DFT results

Formula  Space group  Case  Functional  Formation energy [eV atom⁻¹]  experimental value
cubic Lu2IrAg  Fm-3m, no. 225  -  r²SCAN+rVV10  -0.70  -
hexagonal Cu7As  P-6m2, no. 187  -  r²SCAN+rVV10  0.03  -
Rb2CdSiTe4  I-42m  -  r²SCAN+rVV10  -0.75  -
triclinic Lu8AgGe3O20  P1, no. 1  -  DFT-r2SCAN  -2.88  -
monoclinic La16CoO16Se3S8  Cm, no. 8  -  DFT-r2SCAN  -3.08  -
BaIn2Se4  P4/nbm  -  r²SCAN+rVV10  -1.24  -
tetragonal PbO (lead(II) oxide)  P4/nmm, no. 129  no spin  DFT-r2SCAN  -1.25  PbO (litharge, P4/nmm): formation enthalpy -219 kJ/mol, or -1.13 eV/atom (298 K)
cubic ZrSn  Fm-3m, no. 225  -  DFT-r2SCAN  -0.42  -
tetragonal Nb5Ge3  -  -  DFT-r2SCAN  -0.54  -
cubic RhInSb  F-43m, no. 216  -  DFT-r2SCAN  -0.43  -
PbPo  Fm-3m  -  r²SCAN+rVV10  -0.34  -
orthorhombic VWSe4  Pmmn, no. 59  -  r²SCAN+rVV10  -0.70  -
Y2OBr2  R-3m  -  vdW-DF3-opt2  -2.25  -
hexagonal Nb2FeCo3  P63/mmc, no. 194  -  DFT-r2SCAN  -0.07  -
tetragonal Ca2AlO3Cl  P4/nmm, no. 129  -  DFT-r2SCAN  -3.19  -
Pd6P  P21/c  -  DFT-r2SCAN  -0.33  -
orthorhombic ordered PbHf0.125Ti0.875O4  Fmm2, no. 42  -  DFT-HSE06  -1.92  -
tetragonal Ga4GeSb2Se  I-4, no. 82  -  DFT-r2SCAN  -0.27  -
tetragonal ZrIn2Ga  I4/mmm, no. 139  -  DFT-r2SCAN  -0.40  -
monoclinic Ba24Sr11ZnO36  Pm, no. 6  -  r²SCAN0  -2.75  -
double perovskite Ba2LuSbO6  -  -  r²SCAN+rVV10  -3.03  -
triclinic Ca8La8Mn7Fe8NbO48  P1, no. 1  -  r²SCAN+U  -2.76  -
MoSi2-type Au2Al  -  -  r²SCAN+rVV10  -0.30  Au2Al (γ): formation enthalpy -104.7 kJ/mol, or -0.3617 eV/atom
LiSrN  P42/mmc  -  DFT-r2SCAN  -0.61  -